r2SCAN+rVV10 run on C₁₀H₁₂BrNO₃ (P2₁, no. 4) finished: enthalpy of formation = -0.24 eV atom⁻¹
r2SCAN run on Pd₆YCa (P6̄m2, no. 187) finished: enthalpy of formation = -0.67 eV atom⁻¹
r2SCAN+U+rVV10 run on NiSO₃·6H₂O (R3, no. 146) finished: enthalpy of formation = -1.14 eV atom⁻¹
r2SCAN+rVV10 run on SrH₄P₂O₈ (P1, no. 1) finished: enthalpy of formation = -2.13 eV atom⁻¹; vs expt.: SrH4P2O8 (phase not stated): formation enthalpy = -749.2 kcal/mol (298 K)
r2SCAN+rVV10 run on HfIn₂F₆ (P3̄m1, no. 164) finished: enthalpy of formation = -3.06 eV atom⁻¹
r2SCAN+U run on NpNaP₂O₇ (C2, no. 5) finished: enthalpy of formation = -2.81 eV atom⁻¹
r2SCAN+rVV10 run on ScN₂H₆Br₃ (P1̄, no. 2) finished: enthalpy of formation = -0.99 eV atom⁻¹
r2SCAN run on La₂BaSi₆ (P6/mmm, no. 191) finished: enthalpy of formation = -0.55 eV atom⁻¹
r2SCAN run on PtCa₃LiO₆ (R3̄c, no. 167) finished: enthalpy of formation = -2.30 eV atom⁻¹
r2SCAN+U run on Cs3SrV2F9 (P-3m1) finished: enthalpy of formation = -3.27 eV atom⁻¹
r2SCAN run on Ti2FePtSb2 (I-42d) finished: enthalpy of formation = -0.69 eV atom⁻¹
r2SCAN+U run on Cs2LiMo3F12 (R-3m) finished: enthalpy of formation = -2.92 eV atom⁻¹
r2SCAN run on Au₄Mg₂Y₃ (Amm2, no. 38) finished: enthalpy of formation = -0.82 eV atom⁻¹
r2SCAN run on RuMn₃Nb₂ (C2/m, no. 12) finished: enthalpy of formation = -0.12 eV atom⁻¹
r2SCAN run on Co₂₃Hf₆ (Fm3̄m, no. 225) finished: enthalpy of formation = -0.21 eV atom⁻¹
r2SCAN run on RhFeSrAs₂ (I4̄m2, no. 119) finished: enthalpy of formation = -0.73 eV atom⁻¹
r2SCAN+U run on Rb2CrF5 (Pnma) finished: enthalpy of formation = -3.13 eV atom⁻¹
r2SCAN run on Hf2Ir (I4/mcm) finished: enthalpy of formation = -0.76 eV atom⁻¹
r2SCAN+rVV10 run on TlK₂Br₃ (Immm, no. 71) finished: enthalpy of formation = -1.63 eV atom⁻¹
r2SCAN+U run on CrNiAsO₆ (P4₂nm, no. 102) finished: enthalpy of formation = -1.47 eV atom⁻¹
r2SCAN+rVV10 run on Tl3Pb2CeTe6 (C2/m) finished: enthalpy of formation = -0.63 eV atom⁻¹
r2SCAN+rVV10 run on HfSnF6 (P2/c) finished: enthalpy of formation = -3.49 eV atom⁻¹
r2SCAN run on CuAgBaS₂ (Cmme, no. 67) finished: enthalpy of formation = -1.07 eV atom⁻¹
r2SCAN run on AlZn₂Ni₂ (Imma, no. 74) finished: enthalpy of formation = -0.34 eV atom⁻¹